DFT results

hybrid DFT (HSE06) gives cadmium zirconate (R-3) (constrained to the NiZrO3 lattice) a theoretical band gap of 5.45 eV.

sX-LDA predicts that Ag4In4Se5S3 (P1) (under biaxial strain of -2% in the (001) plane) has a theoretical band gap of 1.18 eV.

DFT (LDA) predicts that carbon diselenide (Pa-3) (at a pressure of 1 GPa) has a volume of 24.0 Å³ per atom.

DFT (LDA) gives C6H14N4O6 (P21/c) (+4.5% biaxial strain in the (100) plane) (remark: doubtful) a mean electron effective mass of 8.91 electron masses.

DFT (r2SCAN) predicts that NiSbO4 (I41md) has a density of 6.445 g/cm³, a mean distance to the nearest neighbour of 1.935 Å, a lattice constant a of 6.474 Å, a lattice constant c of 6.010 Å and a mean distance from the Sb site to its 4 nearest neighbours of 1.975 Å.

DFT (r2SCAN) predicts that CoSnTe (P2_1/c) has a formation energy of -0.12 eV per atom.

vdW-DF-cx predicts that Co2AgS4 (Fd-3m) (at a pressure of 5 GPa) has a density of states within about 0.4 eV of the Fermi level of 0.508 states/eV per atom.

PET-OMat-S (machine-learned potential) predicts that Hf4MnCu (P4/mmm) has a lowest optical phonon at the zone centre (negative if imaginary) of 44.64 cm⁻¹.